| formula | case | theory | remark | result |
|---|---|---|---|---|
| freestanding (-111)-oriented monoclinic ZrO2 (P21/c) thin film with a thickness of 6 cation layers | adsorbate-free, 2 In substituted for Zr and 1 O removed per 44 Å² cell, In at the film center | one-shot HSE06 on r²SCAN+rVV10 orbitals and geometries | not checked against measurements | solution energy per In, taking up bixbyite In2O3 and giving off monoclinic ZrO2 0.981 eV per In |
| substrate-free film of 7 cation layers cut parallel to (0001) from a wurtzite-type ZnO crystal (P63mc) | 2×2 cell, with 2 × (OH⁻ added on the positive face and H⁺ added on the negative face), doped with 1 In for Zn and 1 N for O per 36 Å² cell, dopants in the outermost cation layer at the polarization's positive face | PBEsol on r²SCAN+rVV10 geometries | not checked against measurements | solution energy (taking up bixbyite In2O3 and NH3 and giving off wurtzite ZnO and H2O) 0.986 eV per In |